Simulation summary

## Hf4CN2 in I-4m2, Sn substituting for Hf (4-fold site), 1 in 20
DFT (LDA) results
density of states within about 0.4 eV of the Fermi level: 0.437 states/eV per atom

## Au-In-Sn compound Au2In3Sn in R3m, rhombohedral, Bi incorporated on the Sn sublattice (BiSn), 1 of 4 replaced
r²SCAN+SOC results
density of states within about 0.4 eV of the Fermi level: 0.342 states/eV per atom

## zirconium molybdenum carbide (Zr3MoC4) in R-3m, rhombohedral, neutral Mo on the Zr site (MoZr) (site 1 of 2), 32-site supercell
DFT-r2SCAN results
density of states within about 0.4 eV of the Fermi level: 0.257 states/eV per atom

## titanium niobium aluminum carbide (TiNb3Al2C2) in P3m1, trigonal
DFT-PBE results
density of states within about 0.4 eV of the Fermi level: 0.359 states/eV per atom

## In-Bi compound InBi in P63/mmc, hexagonal, (11-20)-oriented surface, t_film = 4.3 Å
DFT-r2SCAN results
remark: doubtful
density of states within about 0.4 eV of the Fermi level: 0.604 states/eV per atom

## Si2GeC in P-4m2
GFN1-xTB (tight binding) results
density of states within about 0.4 eV of the Fermi level: 0.113 states/eV per atom
shear modulus (Hill average): 65.95 GPa
Young's modulus (Hill average): 168.3 GPa
Poisson's ratio (Hill average): 0.276
longitudinal speed of sound in a polycrystal: 7.714 km/s
transverse speed of sound in a polycrystal: 4.289 km/s

## L12 AuAg3
DFT-PBE results
density of states within about 0.4 eV of the Fermi level: 0.281 states/eV per atom
shear modulus (Hill average): 28.18 GPa
Young's modulus (Hill average): 77.45 GPa
energy of mixing from Ag and Au in the Fm-3m structure: -45.25 meV/atom

## Mg-Y-Tl compound MgYTl in P-62m, hexagonal
DFT-r2SCAN results
density of states within about 0.4 eV of the Fermi level: 0.246 states/eV per atom

## titanium chromium nitride (Ti2CrN3) in Immm, orthorhombic, Bi incorporated on the Ti sublattice (BiTi), 25% Bi-doped
DFT (LDA) results
density of states within about 0.4 eV of the Fermi level: 0.417 states/eV per atom
spin polarisation near the Fermi level: -2.64 %
net spin moment of the cell: 4.584 μB
largest spin moment on one atom: 2.694 μB

## ε-Sn2Au, In incorporated on the Sn sublattice (InSn) (site 1 of 2), 1 of 16 replaced
r²SCAN+rVV10 results
density of states within about 0.4 eV of the Fermi level: 0.376 states/eV per atom

## Li in R-3m, rhombohedral
LAK results
density of states within about 0.4 eV of the Fermi level: 0.422 states/eV per atom

## SnSi4C3Ge2 in Cm, monoclinic, neutral Sn on the Si site (SnSi) (site 3 of 4), 30-site supercell
DFT-PBEsol results
density of states within about 0.4 eV of the Fermi level: 0.175 states/eV per atom